Simulation summary

- KNaCaSnO4 [I-4]: HSE06 hybrid DFT total magnetic moment per atom 0.0 μB per atom
- Ca2RuO4 [P2_1/c]: r2SCAN meta-GGA total magnetic moment per atom 0.3 μB per atom
- ZnRe2N4 [P63/mmc]: r2SCAN meta-GGA total magnetic moment per atom 0.0 μB per atom
- AgNiF3 [Pnma]: r2SCAN meta-GGA total magnetic moment per atom 0.0 μB per atom
- AlRhO3 [R-3]: r2SCAN meta-GGA total magnetic moment per atom 0.0 μB per atom
- TiIr [Cmcm]: r2SCAN meta-GGA total magnetic moment per atom 0.0 μB per atom
- YBiO4 [C2/c]: HSE06+D3 total magnetic moment per atom 0.0 μB per atom
- Mg4HgS5 [R3m]: HSE06 hybrid DFT total magnetic moment per atom 0.0 μB per atom
- CuInTe2 [Pmc2_1]: r2SCAN+rVV10 total magnetic moment per atom 0.0 μB per atom
- Sr8Sn7TeO24 [P-1]: r2SCANh total magnetic moment per atom 0.0 μB per atom
- LiZnBe2AlS5 [Cmc2_1]: r2SCAN+rVV10 total magnetic moment per atom 0.0 μB per atom
- Li2PrAlO4 [I-42m]: DFT-LDA (remark: 4f moments left out) total magnetic moment per atom 0.0 μB per atom
- Zn17Zr18N36 [P3m1]: r2SCAN meta-GGA total magnetic moment per atom 0.0 μB per atom
- HfAl2P2Se2 [P-3m1]: r2SCAN meta-GGA total magnetic moment per atom 0.0 μB per atom
- RaTiN2 [Cmce]: r2SCAN+rVV10 total magnetic moment per atom 0.0 μB per atom
- C40 WAl2: r2SCAN meta-GGA total magnetic moment per atom 0.0 μB per atom